First-principles data

Task: estimate the PBEsol result for Ni1 Zr2(101) (space group I4/mcm, tetragonal) (film 4.0 angstroms in thickness).
Answer: ⟨d<sub>NN</sub>⟩ 2.489 angstrom, z<sub>max</sub> − z<sub>min</sub> of the slab's atomic positions 2.455 angstrom and minimum nearest-neighbour distance 2.418 angstrom

Task: estimate the r2SCAN result for palladium(001) (space group Fm-3m, cubic) (film 13.7 angstroms in thickness).
Answer: ⟨d<sub>NN</sub>⟩ 2.753 angstrom, z<sub>max</sub> − z<sub>min</sub> of the slab's atomic positions 11.66 angstrom and minimum nearest-neighbour distance 2.748 angstrom

Q: What does PBE give for a (110)-oriented slab of sodium lanthanum oxide (thickness ≈ 8 Å, Sm substituted for the outermost La)?
A: The ⟨d<sub>NN</sub>⟩ is 2.276 angstrom, the thickness d from the bottommost to the topmost atom is 6.546 angstrom and the nearest-neighbor distance between a substituted site and the rest of the film is 2.172 angstrom.

Task: estimate the PBEsol result for the (10-10) surface of CdZn2Se3 (space group P63mc) (7.1 Å film).
Answer: ⟨d<sub>NN</sub>⟩ 2.426 angstrom, z<sub>max</sub> − z<sub>min</sub> of the slab's atomic positions 5.486 angstrom and minimum nearest-neighbour distance 2.331 angstrom

Task: estimate the PBE+D3(BJ) result for a freestanding sheet of As3 Br3 Sb4 (space group C2/m, monoclinic) (2-layer stack).
Answer: ⟨d<sub>NN</sub>⟩ 2.806 angstrom, thickness d from the bottommost to the topmost atom 16.59 angstrom and average layer spacing d<sub>avg</sub> 9.457 angstrom

Q: What does PBEsol give for C4 Cs1 Cu1 Ir1 Rb3(11-20) (space group P3m1, trigonal) (film 5.5 angstroms in thickness)?
A: The ⟨d<sub>NN</sub>⟩ is 2.086 angstrom, the z<sub>max</sub> − z<sub>min</sub> of the slab's atomic positions is 3.859 angstrom and the minimum nearest-neighbour distance is 1.280 angstrom.

Q: What does PBE give for Au1 Ca6 Mg1(100) (space group C2/m, monoclinic) (film 17.7 angstroms in thickness)?
A: The ⟨d<sub>NN</sub>⟩ is 3.052 angstrom, the z<sub>max</sub> − z<sub>min</sub> of the slab's atomic positions is 16.61 angstrom and the minimum nearest-neighbour distance is 2.752 angstrom.

Task: estimate the r2SCAN result for Cd1 Sb2(100) (space group Pna2<sub>1</sub>, orthorhombic) (film 22.7 angstroms in thickness).
Answer: ⟨d<sub>NN</sub>⟩ 2.808 angstrom, z<sub>max</sub> − z<sub>min</sub> of the slab's atomic positions 20.46 angstrom and minimum nearest-neighbour distance 2.797 angstrom